Computed values

Within r2SCAN meta-GGA, the (110) surface of AuIrTi4 in No. 123 (8.6 Å film) is found to have a density of states within about 0.2 eV of the Fermi level of 0.986 states/eV per atom.
The (110) surface of LaScAl2 in P4/mmm (5.0 Å film) was studied in DFT-LDA, where its density of states within about 0.2 eV of the Fermi level equals 0.852 states/eV per atom.
Within HSE12, In2PdSc in No. 12 is found to have a density of states within about 0.2 eV of the Fermi level of 0.471 states/eV per atom.
Within DFT-LDA, the (001) surface of Ca5Pd2 in No. 15 (11.3 Å film) is found to have a density of states within about 0.2 eV of the Fermi level of 0.594 states/eV per atom.
The (10-11) surface of Al2Nb2Ti3 in No. 166 (7.6 Å film) was studied in SCAN+rVV10, where its density of states within about 0.2 eV of the Fermi level equals 1.266 states/eV per atom.
Within r²SCAN+SOC, AlMg3Y3Zn2 in No. 189 is found to have a density of states within about 0.2 eV of the Fermi level of 0.496 states/eV per atom.
The (110) surface of GaY3Zn2 in No. 123 (9.9 Å film) was studied in HSE06 hybrid DFT, where its density of states within about 0.2 eV of the Fermi level equals 0.827 states/eV per atom.
The (10-10) surface of Nb2RuAl3 in P63/mmc (13.4 Å film) was studied in r2SCAN meta-GGA, where its density of states within about 0.2 eV of the Fermi level equals 0.629 states/eV per atom.
Ge2PdPt5Si in No. 38 was studied in HSE06 hybrid DFT (remark: doubtful: the k-mesh, or the interpolation on it, may be too coarse), where its density of states within about 0.2 eV of the Fermi level equals 0.190 states/eV per atom.
Within r2SCAN meta-GGA, the (010) surface of MoPd5 in No. 65 (17.4 Å film) is found to have a density of states within about 0.2 eV of the Fermi level of 0.851 states/eV per atom.
Within HISS, the (110) surface of CuHfTi in No. 107 (10.7 Å film) is found to have a density of states within about 0.2 eV of the Fermi level of 0.679 states/eV per atom.
Within WC, the (110) surface of Sc5PtNi4 in P4/mmm (8.9 Å film) (remark: doubtful) is found to have a density of states within about 0.2 eV of the Fermi level of 0.695 states/eV per atom.
The (10-10) surface of BaCrS3 in No. 194 (22.8 Å film) was studied in DFT (PBEsol), where its density of states within about 0.2 eV of the Fermi level equals 0.664 states/eV per atom, its spin polarisation near the Fermi level equals 67.78 % and its largest spin moment on one atom equals 1.737 μB.
Within HSE06 hybrid DFT, the (100) surface of SrCuGaN in P4/nmm (11.2 Å film) is found to have a density of states within about 0.2 eV of the Fermi level of 0.194 states/eV per atom.
Within r²SCAN+SOC, NTaV in No. 156 is found to have a density of states within about 0.2 eV of the Fermi level of 0.493 states/eV per atom and a mean Fermi velocity of 4.632 10⁵ m/s.
Within DFT (PBEsol), a (100) film of Zr3Ta2C5 (about 14 Å thick ({211} on the underlying cubic axes), with Al for the outermost Ta) is found to have a density of states within about 0.2 eV of the Fermi level of 0.368 states/eV per atom.